Calculated properties

With isotropic Eliashberg theory in PBEsol, we obtain for YTh3C3O (Pm-3m) a superconducting temperature by isotropic Eliashberg theory of 7.3 K.
With isotropic Eliashberg theory in PBEsol, we obtain for Pd4Ga3Si (#146) a superconducting temperature by isotropic Eliashberg theory of 0.0 K.
With isotropic Eliashberg theory in PBEsol, we obtain for ZrGeSb (P4/nmm) a superconducting temperature by isotropic Eliashberg theory of 0.0 K.
With isotropic Eliashberg theory in PBEsol, we obtain for Th2ZnSi3 (P-6m2) a superconducting temperature by isotropic Eliashberg theory of 0.1 K.